Formula; Space group; Method; E_surf [J/m²]
AgZn₂InPo₄ (102) surface; #121; DFT (r2SCAN); 0.24